| crystal | system | method | remark | initial-state contribution to the Ga 1s binding energy shift from the average over Ga atoms in the defect-free film [eV] | initial-state ΔBE(Ga 1s) vs. the same atom without the defect [eV] |
|---|---|---|---|---|---|
| amorphous oxide of Ga and Zn in the atomic ratio 1:1 | Ga atom (with a share of the trapped electrons; neighbours O at 1.85, 1.96 and 2.31 Å; nearest metal Zn at 2.47 Å; 2.63 Å from the defect) at an O vacancy holding one H (charge -1; as H on metal; the missing O was bonded to 2 Ga and 1 Zn; nearest metals Ga at 1.9 Å, Zn at 2.1 Å, Ga at 2.6 Å, Zn at 3.0 Å and Zn at 3.1 Å) | DFT-r2SCAN | not checked against measurements; a learned potential made the glass; metals trap two of the electrons; without the cell's charged background, about 0.2 eV higher per unit of positive charge; with the core hole its sign may differ | 0.26 | 0.05 |